PBEsol+D3(BJ) predicts that Ga3Al5As4Sb4 (P3m1) (remark: doubtful: it includes the strain energy of another functional's geometry) has a ΔH_f of -0.11 eV per atom.
PBE gives GaAl5Sb4As2 (Pm) a calculated electronic band gap of 0.82 eV.
PBEsol gives the (110) surface of AuAlGa (F-43m) (10.6 Å film) a vacuum work function of 4.59 eV.
PBEsol gives ordered Ge0.5Si0.5O2 (Cmmm) a unit cell dimension a of 6.053 angstrom, a lattice parameter b of 6.120 angstrom, a cell length c of 2.779 angstrom, a mass per unit volume of 5.313 g/cm3, a ⟨d_NN⟩ of 1.806 angstrom and a separation of the closest pair of atoms of 1.795 angstrom.